Computed values

compound  symmetry  case  functional  m_h* (harmonic average over directions) [m_e]
CsBr  Pm-3m  in the TlBr lattice  r²SCAN  0.839